compound, space group, theory, remark, formation energy from the elements [eV/atom]
BeZn2S2Te, Imm2, DFT-PBEsol, doubtful: it includes the strain energy of another functional's geometry, -0.64
AlSc2N3, P-3m1, DFT-PBE, -, -1.69
BePbF4, Pnma, LAK, doubtful: it includes the strain energy of another functional's geometry, -3.15
ordered PbZr0.5Hf0.5O3, P4/mmm, DFT-r2SCAN, -, -2.79